Task: estimate the r2SCAN+rVV10 result for SrPdBi (I41md).
Answer: Pd quadrupolar coupling magnitude 133 MHz, highest nuclear quadrupole resonance frequency of palladium 40.0 MHz, principal EFG component Vzz at the Bi site 4.35 ×10²¹ V/m², ηQ(Bi) 0.91, Bi quadrupolar coupling magnitude 44.4 MHz and highest nuclear quadrupole resonance frequency of bismuth 6.88 MHz

Task: estimate the r2SCAN+rVV10 result for C12H34Gd2N2O26P4 (P-1).
Answer: Gd quadrupolar coupling magnitude 331 MHz and highest nuclear quadrupole resonance frequency of gadolinium 171 MHz